DFT results

| Crystal | Space group | Theory | Result |
|---|---|---|---|
| AgInSeTe2Zn | #1 | PET-OMAD-S (machine-learned potential) | shear modulus (Hill average) 16.59 GPa; Young's modulus (Hill average) 44.46 GPa; highest zone-centre vibration of the computed cell 217.3 cm⁻¹; energy of mixing from AgZnInTe3 and AgZnInSe3 in the Cm structure 5.173 meV/atom; Poisson's ratio (Hill average) 0.340; longitudinal speed of sound in a polycrystal 3.414 km/s |
| CuSiP2 | I-42d | PET-MAD-S 1.6 (machine-learned potential) | shear modulus (Hill average) 26.19 GPa; Young's modulus (Hill average) 71.82 GPa; elastic constant C11 113.0 GPa; elastic constant C12 92.40 GPa; elastic constant C13 75.76 GPa; elastic constant C33 123.1 GPa |
| Al7AuCa2 | #115 | GGA-PBEsol | shear modulus (Hill average) 36.37 GPa; Young's modulus (Hill average) 92.30 GPa; elastic constant C11 103.7 GPa; elastic constant C12 38.68 GPa; elastic constant C13 43.31 GPa; elastic constant C33 150.5 GPa |
| chalcopyrite CdP2Sn | - | r²SCAN | shear modulus (Hill average) 31.77 GPa; Young's modulus (Hill average) 81.98 GPa; elastic constant C11 92.86 GPa; elastic constant C12 50.81 GPa; elastic constant C13 52.09 GPa |
| Cd2SnTe4Tl2 | #12 | PET-OMAD-S (machine-learned potential) | shear modulus (Hill average) 13.30 GPa; Young's modulus (Hill average) 33.74 GPa; Poisson's ratio (Hill average) 0.269; longitudinal speed of sound in a polycrystal 2.390 km/s; transverse speed of sound in a polycrystal 1.344 km/s; elastic Debye temperature 140.8 K |
| BiCa2O6Sb | #148 | GGA-PBEsol | shear modulus (Hill average) 59.92 GPa; Young's modulus (Hill average) 155.1 GPa; elastic constant C11 235.7 GPa; elastic constant C12 108.1 GPa; elastic constant C13 74.60 GPa |
| Ca4CdSrTe6 | #12 | PET-OMAD-S (machine-learned potential) | shear modulus (Hill average) 23.04 GPa; Young's modulus (Hill average) 58.61 GPa; Poisson's ratio (Hill average) 0.272; longitudinal speed of sound in a polycrystal 3.844 km/s; transverse speed of sound in a polycrystal 2.151 km/s; elastic Debye temperature 226.2 K |
| Ba2Mg2P2O | I4/mmm | GGA-PBEsol | shear modulus (Hill average) 33.62 GPa; Young's modulus (Hill average) 81.09 GPa; elastic constant C11 107.8 GPa; elastic constant C12 43.58 GPa; elastic constant C13 17.30 GPa |
| IrRu5W2 | #38 | PET-OMAD-S (machine-learned potential) | shear modulus (Hill average) 158.7 GPa; Young's modulus (Hill average) 408.1 GPa; Poisson's ratio (Hill average) 0.286; longitudinal speed of sound in a polycrystal 5.775 km/s; transverse speed of sound in a polycrystal 3.161 km/s; elastic Debye temperature 436.2 K |
| Cl4PbSn | #2 | SevenNet-l3i5 (machine-learned potential) | shear modulus (Hill average) 5.85 GPa; Young's modulus (Hill average) 14.53 GPa; highest zone-centre vibration of the computed cell 207.0 cm⁻¹; energy of mixing from PbCl2 and SnCl2 in the P21/m structure 0.327 meV/atom; Poisson's ratio (Hill average) 0.242; longitudinal speed of sound in a polycrystal 2.030 km/s |
| NaPbSb | #129 | PET-OMat-S (machine-learned potential) | shear modulus (Hill average) 2.66 GPa; Young's modulus (Hill average) 7.66 GPa; elastic constant C11 23.55 GPa; elastic constant C12 17.57 GPa; elastic constant C13 20.50 GPa; elastic constant C33 34.41 GPa |
| ScPt6Al | P4/mmm | PET-OMat-S (machine-learned potential) | shear modulus (Hill average) 75.67 GPa; Young's modulus (Hill average) 201.9 GPa; elastic constant C11 269.7 GPa; elastic constant C12 167.5 GPa; elastic constant C13 171.4 GPa; elastic constant C33 266.4 GPa |
| HgSe4Zn3 | #156 | PET-OMAD-S (machine-learned potential) | shear modulus (Hill average) 22.74 GPa; Young's modulus (Hill average) 60.25 GPa; elastic constant C11 85.78 GPa; elastic constant C12 43.92 GPa; elastic constant C13 35.89 GPa; elastic constant C33 114.8 GPa |
| CaSnSr | #216 | GGA-PBEsol | shear modulus (Hill average) 17.85 GPa; Young's modulus (Hill average) 44.63 GPa; elastic constant C11 60.51 GPa; elastic constant C12 14.40 GPa; elastic constant C44 15.03 GPa |
| F3Na3O3W | #146 | GGA-PBEsol | shear modulus (Hill average) 25.09 GPa; Young's modulus (Hill average) 63.91 GPa; elastic constant C11 88.18 GPa; elastic constant C12 35.61 GPa; elastic constant C13 28.79 GPa |
| CaCdF6Rb2 | #225 | SevenNet-l3i5+D3(BJ) (machine-learned potential) | shear modulus (Hill average) 26.02 GPa; Young's modulus (Hill average) 66.99 GPa; elastic constant C11 106.0 GPa; elastic constant C12 25.76 GPa; elastic constant C44 19.33 GPa; Poisson's ratio (Hill average) 0.287 |
| Cs2F6MnV | #225 | PBEsol+U | shear modulus (Hill average) 33.95 GPa; Young's modulus (Hill average) 87.40 GPa; elastic constant C11 116.3 GPa; elastic constant C12 44.56 GPa; elastic constant C44 32.72 GPa; largest spin moment on one atom 4.472 μB |
| Au5In | #123 | PET-OMAD-S (machine-learned potential) | shear modulus (Hill average) 14.46 GPa; Young's modulus (Hill average) 41.84 GPa; elastic constant C11 129.3 GPa; elastic constant C12 124.8 GPa; elastic constant C13 126.4 GPa; elastic constant C33 215.2 GPa |
| As2BGa3N2 | #8 | PET-MAD-S 1.6 (machine-learned potential) | shear modulus (Hill average) 66.84 GPa; Young's modulus (Hill average) 168.1 GPa; Poisson's ratio (Hill average) 0.258; longitudinal speed of sound in a polycrystal 6.017 km/s; transverse speed of sound in a polycrystal 3.437 km/s; elastic Debye temperature 465.3 K |
| BeCdHg3Te5 | P1 | PET-OMat-S (machine-learned potential) | shear modulus (Hill average) 16.41 GPa; Young's modulus (Hill average) 42.85 GPa; highest zone-centre vibration of the computed cell 398.6 cm⁻¹; energy of mixing from BeCd4Te5 and BeHg4Te5 in the I-4 structure 1.866 meV/atom; Poisson's ratio (Hill average) 0.306; longitudinal speed of sound in a polycrystal 2.939 km/s |
| GeNa2S3SeZn | #8 | PET-OMAD-S (machine-learned potential) | shear modulus (Hill average) 12.90 GPa; Young's modulus (Hill average) 34.79 GPa; Poisson's ratio (Hill average) 0.348; longitudinal speed of sound in a polycrystal 4.034 km/s; transverse speed of sound in a polycrystal 1.945 km/s; elastic Debye temperature 232.8 K |
| AlAs2Ga | #156 | PET-OMAD-S (machine-learned potential) | shear modulus (Hill average) 35.61 GPa; Young's modulus (Hill average) 90.91 GPa; elastic constant C11 119.6 GPa; elastic constant C12 50.61 GPa; elastic constant C13 31.90 GPa; elastic constant C33 142.4 GPa |
| AgBiK2Rb3Sb | #160 | PET-OMAD-S+D3(BJ) (machine-learned potential) | shear modulus (Hill average) 8.40 GPa; Young's modulus (Hill average) 21.73 GPa; highest zone-centre vibration of the computed cell 190.2 cm⁻¹; energy of mixing from Rb3K2AgSb2 and Rb3K2AgBi2 in the R-3m structure 0.694 meV/atom; Poisson's ratio (Hill average) 0.293; longitudinal speed of sound in a polycrystal 2.529 km/s |
| KLiS | #187 | PET-MAD-S 1.6+D3(BJ) (machine-learned potential) | shear modulus (Hill average) 21.42 GPa; Young's modulus (Hill average) 51.97 GPa; elastic constant C11 70.66 GPa; elastic constant C12 19.43 GPa; elastic constant C13 10.01 GPa; elastic constant C33 55.35 GPa |